Task: estimate the ωB97M-V/C-PCM//B3LYP-D4 result for the aqueous cleavage of the Si-O bond of Si(OSiH3)3-OSiH3 (a cluster model of SiO2) by HF2⁻ (3 further explicit waters, etchant at 1 mol/L, associative path) (remark: this method missed its lab check; the change with temperature is unreliable).
Answer: log10 of the Eyring rate per bond in s⁻¹ (80 °C, 1 mol/L of etchant) 1.6

Q: What does B3LYP-D4/C-PCM give for the first transition state in the aqueous cleavage of the Hf-N bond of Hf(OH)3-NHHf(OH)3 (a cluster model of the oxidised surface of a nitride of Hf) by H3PO4 (3 further explicit waters, etchant at 1 mol/L, a path on which the metal first binds the new group; at this point: Hf-O forms)?
A: The Hf-N distance (bond to the leaving group) is 2.270 Å, the magnitude of the imaginary frequency is 39 cm-1, the Hf-O distance (forming bond) is 3.431 Å and the angle between the forming bond and the bond to the leaving group is 76 degrees.

Q: What does r²SCAN on HSE06 geometries give for a vacancy of O in monoclinic ZrO2 (space group P21/c) (charge +1, spin 1/2, on the O site with 3 Zr at a mean 2.09 Å, about C1 symmetry, nucleus: Zr with 6 O at 2.04 to 2.26 Å, 3.47 Å from the atom with the most spin) (remark: not checked against measurements)?
A: The quadrupole coupling eQVzz/h of ⁹¹Zr is -44.0 MHz.

Q: What does CCSD(T)//ωB97X-D3(BJ) give for the gas-phase dissociative electron attachment e⁻ + MnOCl2 → MnOCl⁻ + Cl (remark: not checked against measurements; some of this molecule's thresholds have a large triples correction; spin-contaminated)?
A: The thermochemical threshold energy at 0 K is 0.19 eV.

Q: What does HSE06 give for Al on Si's site next to S on Si's site in diamond cubic Si (space group Fd-3m) (charge 0, spin 1/2, about Cs symmetry, nucleus: Si with 1 S at 2.30 Å and 3 Si at 2.34 to 2.38 Å, 4.16 Å from the atom with the most spin, mean of 2 alike) (remark: the isotropic part lacks core polarization)?
A: The principal ²⁹Si hyperfine value (smallest in size) is 0.00 MHz, the principal ²⁹Si hyperfine value (middle in size) is -0.07 MHz and the principal ²⁹Si hyperfine value (largest in size) is -11.6 MHz.

Q: What does r2SCAN give for an O atom (bonded to 2 In, 1 Ga and 1 Zn; 3.91 Å from the defect) at an O vacancy holding one H (charge -1; as H on metal; the missing O was bonded to 1 In, 1 Ga and 2 Zn; nearest metals In at 1.9 Å, Ga at 1.9 Å, Zn at 2.4 Å, Zn at 2.4 Å and Zn at 3.4 Å) in a-InGaZnO (In:Ga:Zn = 2:1:3) (remark: such values missed their lab check; a learned potential made the glass; it may ionize in a larger cell; metals trap two of the electrons, and in HSE06 such forms are almost never as stable as charge +1)?
A: The quadrupole coupling C_Q of ¹⁷O is 1.40 MHz and the field-gradient asymmetry η is 0.56.

Task: estimate the r²SCAN-D4//ωB97X-D3(BJ) result for electron-impact cracking of SiF3(NiPr2) gas to SiF3⁺ + NiPr2 + 2e⁻ (remark: not checked against measurements).
Answer: thermochemical threshold energy at 0 K 13.40 eV

Task: estimate the ωB97M-V//ωB97X-D3(BJ) result for the gas-phase reaction HfCp2Cl2 + SiH(OSiH3)3 → HfHCp2Cl + SiCl(OSiH3)3 (second reactant: a molecular model of a hydride; surface modeled: silica) (remark: not checked against measurements).
Answer: reaction enthalpy at 298 K 64.1 kJ/mol, Gibbs energy of reaction at 100 °C and 1 bar 53.7 kJ/mol, Gibbs energy of reaction at 200 °C and 1 bar 51.5 kJ/mol, Gibbs energy of reaction at 300 °C and 1 bar 49.5 kJ/mol and Gibbs energy of reaction at 400 °C and 1 bar 47.5 kJ/mol

Q: What does r²SCAN+rVV10 with PBEsol's Born charges and ε∞ give for Y-substituted rutile TiO2 with interstitial lithium (8-f.u. supercell, 2 Y_Ti, 2 Li_i) (lowest arrangement found, stress-free, space group Ima2, the ideal rutile cell's axes a ≤ b, single domain at 0 K and fixed strain) (remark: this method missed its lab check; functionals disagree over twofold along one direction; functionals disagree on how polar it is; the cell is polar, so this may be a frozen ferroelectric's response; undoped rutile TiO2 comes out much too soft)?
A: The mean static permittivity is 37.2, the static permittivity along a is 35.1, the static permittivity along b is 35.1 and the static permittivity along c is 41.3.

Task: estimate the rev-vdW-DF2 result for COS adsorbate on a clean NiSi(010) substrate, space group Pnma (No. 62, standard setting), b shortest (coverage 0.89 per nm², intact) (remark: not checked against measurements; the thin slab distorts; the surface is metastable, as it has a lower form).
Answer: adsorption energy (negative if bound) -1.63 eV

Q: What does r²SCAN-D4//PBE0-D3(BJ) give for the gas-phase reaction Ga(SiH3)3 → Ga(SiH3)2 + SiH3 (remark: not checked against measurements)?
A: The bond dissociation enthalpy at 298 K is 258.4 kJ/mol.

Q: What does HSE06 give for As on Si's site in HfSiO4 (space group I41/amd) (with the pure elements as reservoirs) (remark: not checked against measurements)?
A: The formation energy with Fermi level in mid gap is 6.00 eV, the most stable charge with Fermi level in mid gap is 1 e, the formation energy with Fermi level at valence band top (charge +1) is 2.39 eV and the formation energy with Fermi level at valence band top (charge -1) is 11.36 eV.

Task: estimate the r²SCAN ΔSCF on r²SCAN+rVV10 geometries result for an O atom (in MoO2; bonded to Mo, and to Zn of the surface; one of 2 alike) of the adsorbed product of the step MoO2Cl* → MoO2* + Cl* (earlier: MoO2Cl2 dissociates at its bond to Cl) on clean wz-ZnO(10-10) surface (coverage 0.75 per nm²) (remark: its lab check passed, but had no case like this; the product may have lower forms).
Answer: core-level O 1s binding energy (from the vacuum level of the adsorbate-free surface, calibrated to one measured line) 535.19 eV, core-level O 1s binding-energy shift (relative to the substrate's own line) -0.28 eV, initial-state part of the O 1s shift (relative to the substrate's own line) -0.29 eV and final-state (screening) part of the O 1s shift (relative to the substrate's own line) 0.01 eV

Q: What does r²SCAN+rVV10 give for HfO2:Mg (Pca2₁, 3.12% cation-site substitution, 1.56% of O sites vacant for charge balance) ((111) film at +1% biaxial strain, one quasi-random Hf31MgO63 cell, uniform polarization reversal with the polar and spacer layers swapping roles) (remark: not checked against measurements; another path to the same state is lower)?
A: The switching barrier is 79.5 meV per formula unit.

Task: estimate the HSE06 + Boltzmann transport with a constant mean free path result for Ti2GaC MAX phase (space group P63/mmc) (r2SCAN structure) (remark: not checked against measurements).
Answer: transverse orbital magnetoresistance Δρ/ρ (averaged over three axes, with field times mean free path at 100 T nm) 1.6 %, transverse orbital magnetoresistance Δρ/ρ (averaged over three axes, with field times mean free path at 1000 T nm) 51 %, longitudinal orbital magnetoresistance Δρ/ρ (averaged over three axes, with field times mean free path at 100 T nm) 0.47 % and longitudinal orbital magnetoresistance Δρ/ρ (averaged over three axes, with field times mean free path at 1000 T nm) 8.0 %

Task: estimate the PBEsol + Landauer transport result for Ti impurity at the hcp Ru (11-22)[1-100] symmetric tilt GB (substituting for Ru, 1.06 solute atoms per nm²) (remark: the same calculation in r2SCAN missed its lab check on pure metals' clean boundaries; may not be converged).
Answer: specific resistance added to the clean boundary's 0.068 fΩ m², specific resistance 0.462 fΩ m², mean electron reflection probability 43.6 % and Landauer conductance per area 0.9438 ×10¹⁵ S/m²

Task: estimate the LAK on r²SCAN geometries result for an O atom (bonded to 2 In, 1 Ga and 1 Zn; 3.41 Å from the defect) at an O vacancy holding one H (charge -1; as H on metal; the missing O was bonded to 1 Ga and 3 Zn; nearest metals Zn at 2.0 Å, Ga at 2.0 Å, In at 2.1 Å, Zn at 2.8 Å and Ga at 2.9 Å) in InGaZnO4 quenched into the amorphous state at 3 K ps⁻¹ (remark: such values missed their lab check; a learned potential made the glass; metals trap two of the electrons, and in HSE06 such forms are almost never as stable as charge +1).
Answer: quadrupole coupling C_Q of ¹⁷O 1.99 MHz

Q: What does HSE06 ΔSCF give for an O atom (bonded to 3 Sn at 2.06 to 2.07 Å; 5.8 Å into the rutile SnO2 from the interface) in a stack of amorphous SiO2 on rutile SnO2(101) (remark: atoms' shifts narrowly missed their lab check; one small model of the interface)?
A: The core-level O 1s binding-energy shift (relative to the mean line inside the rutile SnO2) is 0.03 eV.

Task: estimate the r²SCAN+rVV10 result for the reaction OH(surface) + HF(g) → F(surface) + H2O(g) on hydroxylated α-Al2O3(0001), with 15.3 bridging OH per nm², after replacing 5.1 OH per nm² by F (1.37 nm² cell) (remark: not checked against measurements).
Answer: mean reaction energy (from zero up to this coverage) -0.70 eV and mean reaction energy (from 0.7 per nm² up to this coverage) -0.69 eV

Task: estimate the HSE06-D3(BJ)//r²SCAN+rVV10 result for the reaction MoO2Cl2 → MoO2Cl* + Cl* at a full inhibitor layer of trimethoxy(propyl)silane (bound by Si(nPr)(OMe)3 + H* → SiC5H13O2* + CH4O; 2.5 per nm²) on amorphous HfO2 with 6.7 OH/nm² (1.19 nm² cell) (remark: not checked against measurements; from a constrained structure, not a true saddle; one patch of a glass that a learned potential made; the top may be a constrained point on the way into the layer).
Answer: transition-state energy (relative to the separated reactants) -0.33 eV and shift of the transition-state energy by the inhibitor (inhibited less uninhibited surface, each at its best site) 1.51 eV

Task: estimate the scalar-relativistic Hartree-Fock result for the boron–lutetium neutral-atom pair in isolation (lowest electronic state found, spin-unrestricted) (remark: unlike r2SCAN's).
Answer: net number of unpaired spins (0.25 Å apart) 4, net number of unpaired spins (1.5 Å apart) 2, net number of unpaired spins (1.6 Å apart) 4 and net number of unpaired spins (2 Å apart) 4

Q: What does HSE06 give for a Ga-on-Ge substitution (Ga_Ge) in α-germanium telluride?
A: The distance from the Ga atom to its nearest neighbour, Te (charge -1) is 2.95 Å and the displacement of the Ga atom from the lattice site (charge -1) is 0.09 Å.

Q: What does scalar-relativistic PBE0 give for the beryllium–silicon neutral-atom pair in isolation (lowest electronic state found, head-on collision, by centre-of-mass energy) (remark: not checked against measurements)?
A: The distance of closest approach (at 1 eV) is 1.580 Å, the distance of closest approach (at 3 eV) is 1.467 Å, the distance of closest approach (at 10 eV) is 1.226 Å, the distance of closest approach (at 30 eV) is 0.910 Å, the distance of closest approach (at 100 eV) is 0.621 Å and the distance of closest approach (at 300 eV) is 0.4233 Å.

Q: What does optB88-vdW//rev-vdW-DF2 give for BHOC(CF3)(CHC(CF3)(O))* on Cu(111) (remark: the same calculation in rev-vdW-DF2 missed its lab check)?
A: The formation energy (against BH3(g), H2O(g), CH4(g), HF(g) and H2(g)) is 7.96 eV.